CsICl2(11-20)/InSe(0001) [P-6m2] stack by r²SCAN+rVV10 with HSE06 band edges -> valence band offset ΔE_v (positive if lower in the substrate) -0.817 eV, conduction band offset ΔE_c (positive if lower in the substrate) 1.29 eV
Hf(10-10)/HfS3(001) interface by r²SCAN+rVV10 -> minimum distance across the interface d_min 2.46 angstrom, interfacial dipole energy -0.432 eV
rubidium neptunium telluride (Rb2Np3Te6) (C2/m, no. 12) by r2SCAN -> ρ 5.90 g cm⁻³, energy above the convex hull of competing phases 17 meV/atom, crystal binding energy relative to isolated atoms 3.98 eV/atom
Fm-3m Ag(100) on I-42d AgInSe2(110) by r²SCAN+rVV10 (remark: this method failed a lab check: work of separation) -> work of separation 1.01 J/m2